compound & case & method & remark & initial-state In 1s core-level binding energy shift relative to the In average in the defect-free film [eV] & defect-induced initial-state shift in the In 1s binding energy of the same atom [eV] \\
\hline
a-InGaZnO4 obtained at a quenching rate of 270 K ps⁻¹ & In atom (bonded to 5 O; 3.02 Å from the defect) at an O vacancy (charge 0; the missing O was bonded to 2 In and 1 Ga; nearest metals Ga at 1.1 Å, In at 2.0 Å, In at 3.0 Å, Zn at 3.2 Å and In at 3.6 Å) & DFT-r2SCAN & not checked against measurements; a learned potential made the glass; includes a lasting rearrangement of the glass; with the core hole its sign may differ & 0.07 & -0.50 \\